| Compound | Symmetry | Case | Functional | Result |
|---|---|---|---|---|
| PdBr$_2$ | No. 62 | - | perturbation theory (r2SCAN) | high-frequency dielectric constant used as input to AMSET 5.0 |
| Ba$_3$O$_2$Te | No. 59 | - | r2SCAN+rVV10 | magnetic moment 0.0 μB/atom |
| Na$_5$Sn$_2$Bi | No. 123 | - | r2SCAN+rVV10 | bulk modulus B$_0$ 26 GPa |
| LiAg$_{11}$Au$_4$ | No. 139 | (100) slab | r2SCAN meta-GGA | E$_{surf}$ 1.0 J/m^2 |